Simulation summary

A C atom (bonded to 3 Si at 1.84 to 1.85 Å; 0.0 Å from the defect's centre; 1.0 Å into the 4H-SiC from the interface at the C face (000-1) of 4H-SiC) at a C dangling bond (backed by three Si) (charge 0; spin moment 1 μB; 1.0 Å into the 4H-SiC from the interface at the C face (000-1) of 4H-SiC) in a stack of 4H-SiC with SiO<sub>2</sub> films on its polar faces (model 2) was studied in HSE06 (remark: one small model of the interface), where its ground-state IAO charge of C equals -0.84 e.